Calculated properties

We ran HSE06 on a neutral N interstitial in Ru5CoAl6 (P4/mmm) (24-atom cell) and found that its density of states within about 0.4 eV of the Fermi level is 0.359 states/eV per atom.